Simulation summary

crystal	symmetry	functional	result
SrAu$_2$ZnGa$_2$ intermetallic	P$\bar{3}$m1	r2SCAN meta-GGA	unscreened Drude plasma frequency ħω_p 5.87 eV; unscreened plasma energy (minimum over polarisation directions) 2.10 eV; lowest plasmon energy 12.20 eV; −ε$_1$/ε$_2$ at 633 nm 0.06; solar-weighted absorptance of an optically thick sample 36 %; visible transmittance T$_{vis}$ at a film thickness of 10 nm 22 %
Ba2Zn3Ga	Cm	r2SCAN meta-GGA	C44 12.3 GPa; C55 16.8 GPa; C66 14.1 GPa; C15 -4.1 GPa; C25 9.4 GPa; C35 -8.5 GPa
lanthanum rhodium phosphide LaRh$_2$P$_2$	I4/mmm	r2SCAN meta-GGA	bulk modulus K 161 GPa
ScNi$_2$Cu$_4$ intermetallic	I4/mmm	r2SCAN meta-GGA	V$_{zz}$(Sc) -0.01 ×10²¹ V/m²; V$_{zz}$(Ni) -1.03 ×10²¹ V/m²; asymmetry parameter η of the Ni EFG tensor 0.00; magnitude of C$_Q$(Ni) 4.03 MHz; highest-frequency Ni NQR line 2.01 MHz; V$_{zz}$(Cu) 4.20 ×10²¹ V/m²